Calculated properties

r2SCAN gives monoclinic AuAgNb16 [C2/m, No. 12] a mean Nb-site bond distance (CN = 14) of 3.047 Å.